Computed values

a-InGaZnO<sub>4</sub> (cooling rate 3 K/ps), Ga atom (bonded to 5 O; 2.41 Å from the defect) at interstitial H (charge +1; as a hydroxyl; nearest metals Zn at 2.3 Å, Ga at 2.4 Å, Zn at 2.4 Å, In at 2.6 Å and Zn at 2.7 Å) by r2SCAN (remark: not checked against measurements; a learned potential made the glass; without the cell's charged background, about 0.2 eV higher per unit of positive charge; with the core hole its sign may differ) => initial-state Ga 1s core-level shift (CLS) from the mean Ga binding energy in the defect-free film -0.25 eV, change in the atom's initial-state Ga 1s binding energy on introducing the defect 0.13 eV